r2SCAN+rVV10 predicts that a short-circuited thin-film capacitor of (001)-oriented P4mm PbZr₀.₅Ti₀.₅O₃ contacted by the SrO planes of two SrRuO₃(001) electrodes (17 cation planes thick, ending in (Zr,Ti)O2, ordered alloy, cubic perovskite SrRuO3 strained to fit the film, abrupt single-domain model) (remark: not checked against measurements; a band edge is near the Fermi level in r2SCAN+rVV10, so carriers may spill into the film) has an out-of-plane polarisation P⊥ (film-centre structure, zero field) of 67.4 μC/cm².

r2SCAN+rVV10 gives a shorted capacitor of tetragonal (P4mm) PbZr0.5Ti0.5O3 (001) between Al(001) electrodes (17 cation planes thick, ending in PbO, ordered alloy, fcc Al strained to fit the film, abrupt single-domain model) (remark: not checked against measurements; an electrode reconstructed) an out-of-plane polarisation P⊥ (film-centre structure, zero field) of 79.8 μC/cm², an electric displacement field (D) at the film midplane of 78.6 μC/cm² and an out-of-plane strain at the film centre with respect to bulk constrained to the same in-plane lattice of -0.4 %.

r2SCAN+rVV10 gives a ferroelectric Pca2_1 Hf₀.₅Zr₀.₅O₂(001) film sandwiched between Mo(110) electrodes under short-circuit conditions (8 cation planes thick, ordered alloy, bcc Mo strained to fit the film, single domain, polarization counted from cubic fluorite, with Si in place of all the outermost cations at its top interface, polarized away from the top interface) (remark: not checked against measurements) a P⊥ (E = 0, mid-film structure, vs. cubic fluorite) of 52.2 μC/cm², an electric displacement field (D) at the film midplane of 52.2 μC/cm², an out-of-plane strain at the film centre with respect to bulk constrained to the same in-plane lattice of 0.0 % and a mean out-of-plane polar shift between the cation and anion sublattices in the bulk of 0.29 angstrom.

r2SCAN+rVV10 gives a shorted capacitor of wurtzite Ga0.67Sc0.33N (0001) between Mo-ended MoN(0001) electrodes (8 cation planes thick, ordered alloy with zigzag chains of the rarer cation, NiAs-type MoN strained to fit the film, single domain) (remark: not checked against measurements; an interface reacted) an out-of-plane zero-field polarization of the structure at the film center, relative to the layered hexagonal phase of 116.4 μC/cm², an electric displacement field (D) at the film midplane of 116.5 μC/cm² and an out-of-plane strain at the film centre with respect to bulk constrained to the same in-plane lattice of 0.2 %.

r2SCAN+rVV10 gives a shorted capacitor of wurtzite Al0.67Sc0.33N (0001) on Ti-ended TiN(111) and under Ru(0001) (8 cation planes thick, ordered alloy with zigzag chains of the rarer cation, rock-salt TiN and hcp Ru strained to fit the film, abrupt single-domain model, polarized away from the top interface) (remark: not checked against measurements; the bottom electrode is strained by up to 5.6%) an out-of-plane zero-field polarization of the structure at the film center, relative to the layered hexagonal phase of 107.3 μC/cm², an electric displacement field (D) at the film midplane of 107.6 μC/cm² and an out-of-plane strain at the film centre with respect to bulk constrained to the same in-plane lattice of 0.2 %.

r2SCAN+rVV10 gives a ferroelectric Pca2_1 Hf₀.₅Zr₀.₅O₂(001) film sandwiched between W(110) electrodes under short-circuit conditions (8 cation planes thick, ordered alloy, bcc W strained to fit the film, abrupt single-domain model, polarization counted from cubic fluorite, with 1/2 O removed and 1/2 N added for each outermost cation at its top interface, polarized away from the top interface) (remark: not checked against measurements) a P⊥ (E = 0, mid-film structure, vs. cubic fluorite) of 58.5 μC/cm², an electric displacement field (D) at the film midplane of 59.1 μC/cm², an out-of-plane strain at the film centre with respect to bulk constrained to the same in-plane lattice of -0.3 % and a mean out-of-plane polar shift between the cation and anion sublattices in the bulk of 0.29 angstrom.

r2SCAN+rVV10 predicts that a ferroelectric Pca2_1 Hf₀.₅Zr₀.₅O₂(111) film sandwiched between Ti(0001) electrodes under short-circuit conditions (abrupt monodomain MFM stack, ordered alloy of 6 cation layers, hcp Ti strained to the ferroelectric's lattice, P with respect to cubic fluorite) (remark: not checked against measurements; the electrode is strained by up to 7.9%; an electrode reconstructed) has a P⊥ (E = 0, mid-film structure, vs. cubic fluorite) of 33.9 μC/cm², an electric displacement field (D) at the film midplane of 34.4 μC/cm² and an out-of-plane strain at the film centre with respect to bulk constrained to the same in-plane lattice of -0.1 %.

r2SCAN+rVV10 gives a shorted metal-ferroelectric-metal structure of Pca2_1 Hf₀.₅Zr₀.₅O₂(001) with Ti-terminated TiN(111) as top and bottom electrodes (8 cation layers thick, ordered alloy, rock-salt TiN strained to match the film, abrupt interfaces, single domain, polarization referenced to cubic fluorite, 1/2 extra N per outermost cation at the top interface, polarization pointing toward that interface) (remark: not checked against measurements; a band edge is near the Fermi level in r2SCAN+rVV10, so carriers may spill into the film) a P⊥ (E = 0, mid-film structure, vs. cubic fluorite) of 48.6 μC/cm² and an electric displacement field (D) at the film midplane of 47.2 μC/cm².

r2SCAN+rVV10 gives a short-circuited Pt(111)/wurtzite Al₀.₆₇Sc₀.₃₃N(0001)/Pt(111) capacitor (8 cation planes thick, ordered alloy with zigzag chains of the rarer cation, fcc Pt strained to fit the film, abrupt single-domain model, with Si in place of all the outermost cations at its top interface, polarized toward the top interface) (remark: not checked against measurements; an electrode reconstructed) an out-of-plane zero-field polarization of the structure at the film center, relative to the layered hexagonal phase of 108.1 μC/cm², an electric displacement field (D) at the film midplane of 110.2 μC/cm² and an out-of-plane strain at the film centre with respect to bulk constrained to the same in-plane lattice of 0.0 %.

r2SCAN+rVV10 gives a shorted metal-ferroelectric-metal structure of Pca2_1 Hf₀.₅Zr₀.₅O₂(001) with N-terminated NbN(111) as top and bottom electrodes (ordered alloy, 8 cation layers thick, NbN (NaCl structure) strained to the film's in-plane lattice, single-domain state, abrupt interfaces, polarization zero at cubic fluorite) (remark: not checked against measurements; an electrode reconstructed) a P⊥ (E = 0, mid-film structure, vs. cubic fluorite) of 71.1 μC/cm², an electric displacement field (D) at the film midplane of 74.9 μC/cm² and an out-of-plane strain at the film centre with respect to bulk constrained to the same in-plane lattice of -0.9 %.

r2SCAN+rVV10 gives a short-circuited thin-film capacitor of (001)-oriented P4mm PbTiO₃ contacted by the RuO₂ planes of two SrRuO₃(001) electrodes (17 cation planes thick, ending in PbO, cubic perovskite SrRuO3 strained to fit the film, abrupt single-domain model, with Sr in place of all the outermost cations at its top interface, polarized toward the top interface) (remark: not checked against measurements; carriers spilled into the film in r2SCAN+rVV10, so barriers and fields reflect a pinned band edge, not the interface) an out-of-plane polarisation P⊥ (film-centre structure, zero field) of 53.4 μC/cm² and an electric displacement field (D) at the film midplane of 50.6 μC/cm².

r2SCAN+rVV10 predicts that a short-circuited Al(111)/wurtzite Al₀.₆₇Sc₀.₃₃N(0001)/Al(111) capacitor (8 cation planes thick, ordered alloy with zigzag chains of the rarer cation, fcc Al strained to fit the film, abrupt single-domain model, with 1 N added for each outermost cation at its top interface, polarized toward the top interface) (remark: not checked against measurements; an electrode reconstructed; a band edge is near the Fermi level in r2SCAN+rVV10, so carriers may spill into the film) has an out-of-plane zero-field polarization of the structure at the film center, relative to the layered hexagonal phase of 102.3 μC/cm² and an electric displacement field (D) at the film midplane of 100.3 μC/cm².

r2SCAN+rVV10 gives the short-circuited Pt/PbTiO₃/Pt heterostructure (tetragonal P4mm film, all layers (001)-oriented) (25 cation planes thick, ending in TiO2, fcc Pt strained to fit the film, abrupt single-domain model) (remark: not checked against measurements) an out-of-plane polarisation P⊥ (film-centre structure, zero field) of 89.0 μC/cm², an electric displacement field (D) at the film midplane of 88.5 μC/cm², an out-of-plane strain at the film centre with respect to bulk constrained to the same in-plane lattice of -0.3 % and a mean out-of-plane polar shift between the cation and anion sublattices in the bulk of 0.41 angstrom.

r2SCAN+rVV10 gives a wurtzite-phase AlN (0001) layer between two grounded N-terminated NbN (111) contacts (film: 8 cation layers, single domain, electrodes: cubic (B1) NbN strained to film, interfaces: abrupt) (remark: not checked against measurements; an electrode reconstructed) an out-of-plane zero-field polarization of the structure at the film center, relative to the layered hexagonal phase of 132.3 μC/cm², an electric displacement field (D) at the film midplane of 129.8 μC/cm² and an out-of-plane strain at the film centre with respect to bulk constrained to the same in-plane lattice of -0.2 %.

r2SCAN+rVV10 gives a shorted capacitor of tetragonal (P4mm) BaTiO3 (001) between Ru-ended RuAl(001) electrodes (17 cation planes thick, ending in TiO2, CsCl-type RuAl strained to fit the film, abrupt single-domain model) (remark: not checked against measurements; the electrode is strained by up to 5.9%; carriers spilled into the film in r2SCAN+rVV10, so barriers and fields reflect a pinned band edge, not the interface) an out-of-plane polarisation P⊥ (film-centre structure, zero field) of 26.1 μC/cm² and an electric displacement field (D) at the film midplane of 25.1 μC/cm².

r2SCAN+rVV10 predicts that polar o-phase (Pca21) ZrO₂(001) with NiAl(110) top and bottom contacts shorted together (tFE = 8 cation layers, NiAl (CsCl type) strained to the FE, abrupt interfaces, single domain, P referenced to Fm-3m fluorite) (remark: not checked against measurements; the electrode is strained by up to 7.8%; an electrode reconstructed) has a P⊥ (E = 0, mid-film structure, vs. cubic fluorite) of 51.8 μC/cm², an electric displacement field (D) at the film midplane of 50.7 μC/cm² and an out-of-plane strain at the film centre with respect to bulk constrained to the same in-plane lattice of -0.1 %.

r2SCAN+rVV10 gives a short-circuited Au(111)/wurtzite AlN(0001)/Au(111) capacitor (idealized single-domain stack with sharp interfaces, film of 8 cation planes, its in-plane lattice imposed on cubic close-packed Au) (remark: not checked against measurements; the electrode is strained by up to 6.6%) an out-of-plane zero-field polarization of the structure at the film center, relative to the layered hexagonal phase of 132.0 μC/cm², an electric displacement field (D) at the film midplane of 129.3 μC/cm² and an out-of-plane strain at the film centre with respect to bulk constrained to the same in-plane lattice of -0.3 %.

r2SCAN+rVV10 predicts that a wurtzite AlN(0001) slab between two WSi₂(110) contacts held at equal potential (8 cation planes thick, tetragonal WSi2 strained to fit the film, abrupt single-domain model) (remark: not checked against measurements; an electrode reconstructed) has an out-of-plane zero-field polarization of the structure at the film center, relative to the layered hexagonal phase of 136.0 μC/cm², an electric displacement field (D) at the film midplane of 136.8 μC/cm² and an out-of-plane strain at the film centre with respect to bulk constrained to the same in-plane lattice of 0.1 %.

r2SCAN+rVV10 gives a short-circuited thin-film capacitor of (001)-oriented P4mm KNbO₃ contacted by the SrO planes of two SrMoO₃(001) electrodes (abrupt interfaces, cubic-phase perovskite SrMoO₃ strained to match a single-domain, NbO₂-terminated film of 17 cation planes) (remark: not checked against measurements; carriers spilled into the film in r2SCAN+rVV10, so barriers and fields reflect a pinned band edge, not the interface) an out-of-plane polarisation P⊥ (film-centre structure, zero field) of 10.4 μC/cm².

r2SCAN+rVV10 gives a shorted capacitor of polar (Pca21) Hf0.5Zr0.5O2 (111) between N-ended WN(0001) electrodes (6 cation planes thick, ordered alloy, NiAs-type WN strained to fit the film, abrupt single-domain model, polarization counted from cubic fluorite) (remark: not checked against measurements; an electrode reconstructed) a P⊥ (E = 0, mid-film structure, vs. cubic fluorite) of 37.3 μC/cm², an electric displacement field (D) at the film midplane of 39.1 μC/cm² and an out-of-plane strain at the film centre with respect to bulk constrained to the same in-plane lattice of 0.0 %.

r2SCAN+rVV10 gives a wurtzite-phase Al₀.₆₇Sc₀.₃₃N (0001) layer between two grounded Ti-terminated TiN (111) contacts (8 cation planes thick, ordered alloy with zigzag chains of the rarer cation, rock-salt TiN strained to fit the film, single domain, with 1/3 N added for each outermost cation at its top interface, polarized toward the top interface) (remark: not checked against measurements; the electrode is strained by up to 5.6%) an out-of-plane zero-field polarization of the structure at the film center, relative to the layered hexagonal phase of 111.3 μC/cm², an electric displacement field (D) at the film midplane of 114.2 μC/cm² and an out-of-plane strain at the film centre with respect to bulk constrained to the same in-plane lattice of 0.8 %.

r2SCAN+rVV10 gives a shorted capacitor of tetragonal (P4mm) BaTiO3 (001) between Pt(001) electrodes (25 cation planes thick, ending in TiO2, fcc Pt strained to fit the film, abrupt single-domain model) (remark: not checked against measurements; carriers spilled into the film in r2SCAN+rVV10, so barriers and fields reflect a pinned band edge, not the interface) an out-of-plane polarisation P⊥ (film-centre structure, zero field) of 29.2 μC/cm² and an electric displacement field (D) at the film midplane of 28.5 μC/cm².

r2SCAN+rVV10 gives a wurtzite-phase AlN (0001) layer between two grounded O-terminated RuO₂ (101) contacts (d = 8 cation planes, rutile RuO₂ strained to be commensurate with the film, one domain) (remark: not checked against measurements; an electrode reconstructed; an interface reacted) an out-of-plane zero-field polarization of the structure at the film center, relative to the layered hexagonal phase of 131.0 μC/cm², an electric displacement field (D) at the film midplane of 127.6 μC/cm² and an out-of-plane strain at the film centre with respect to bulk constrained to the same in-plane lattice of -0.4 %.

r2SCAN+rVV10 gives a shorted capacitor of wurtzite Al0.75Y0.25N (0001) between Si-ended NiSi2(111) electrodes (8 cation planes thick, ordered alloy with zigzag chains of the rarer cation, fluorite-type NiSi2 strained to fit the film, abrupt single-domain model) (remark: not checked against measurements) an out-of-plane zero-field polarization of the structure at the film center, relative to the layered hexagonal phase of 112.5 μC/cm², an electric displacement field (D) at the film midplane of 111.6 μC/cm², an out-of-plane strain at the film centre with respect to bulk constrained to the same in-plane lattice of -0.4 % and a mean out-of-plane polar shift between the cation and anion sublattices in the bulk of 0.57 angstrom.